Computed values

| compound | space group | theory | result | experiment |
|---|---|---|---|---|
| Be1 Mn1 Pd3 | Pm-3m, no. 221 | r²SCAN | crystallographic density D_x 8.68 g/cc; formation energy with respect to competing phases 290 meV atom⁻¹; E_coh 4.10 eV/atom; density of states at the Fermi level 0.06 per eV per atom | - |
| PbTa2O6 | C2/c | GGA-PBE | crystallographic density D_x 9.00 g/cc; formation energy with respect to competing phases 16 meV atom⁻¹; E_coh 6.73 eV/atom | - |
| Ca1 Mn4 N4 Sr1 | P-3m1, no. 164 | r2SCAN+rVV10 | crystallographic density D_x 5.13 g/cc; E_coh 4.46 eV/atom | - |
| Al3 C5 Zr3 | R3m, no. 160 | r²SCAN | crystallographic density D_x 5.06 g/cc; formation energy with respect to competing phases 127 meV atom⁻¹; E_coh 6.55 eV/atom; density of states at the Fermi level 0.16 per eV per atom | Al3 C5 Zr3 (P63/mmc): density = 5.02 g/cm³ (ceramic) |
| carobbiite (potassium fluoride) | - | r²SCAN | crystallographic density D_x 2.57 g/cc; formation energy with respect to competing phases -549 meV atom⁻¹; E_coh 3.79 eV/atom | density = 2.48 g/cm³ (carobbiite), cohesive energy = 175.8 kcal/mol |
| Na3Zn2Bi3 | Cmcm | r2SCAN+rVV10 | crystallographic density D_x 6.34 g/cc; formation energy with respect to competing phases 36 meV atom⁻¹; E_coh 2.07 eV/atom; density of states at the Fermi level 0.087 per eV per atom | - |
| Cs4 O7 V2 | C2/m, no. 12 | r²SCAN | crystallographic density D_x 4.37 g/cc; formation energy with respect to competing phases -14 meV atom⁻¹; E_coh 4.93 eV/atom | - |
| hexagonal Bi2Ge2Te5 | - | r2SCAN+D4 | crystallographic density D_x 7.08 g/cc | density = 7.244 g/cm³ (trigonal, calculated from lattice parameters) |